DFT results

Calculations on gaseous Ir(SiH3)2(acac)(CO)2 (acac: acetylacetonate) with ωB97X-D3(BJ) yield a magnitude of the dipole moment of 3.92 D.
Calculations on the reaction O-H* + HfCp2Cl2 → O-Hf(C5H5)Cl2* + CpH (HfCp2Cl2 = dichlorobis(cyclopentadienyl)hafnium) at a full inhibitor layer of acetic acid (bound by AcOH + OH* → C2H3O2* + H2O; 3.4 per nm²) on amorphous SiO2 with 4.1 OH/nm² (1.45 nm² cell, gas at 10 Pa) with transition-state theory on ωB97M-V//r²SCAN+rVV10 (remark: not checked against measurements; a spectator ligand has slipped on or left its metal; one patch of a glass that a learned potential made; the slab has a lower form; with estimated vibrations) yield a log k (base 10, k in s⁻¹) for the surface reaction from the adsorbed state at 250 °C of -23.9.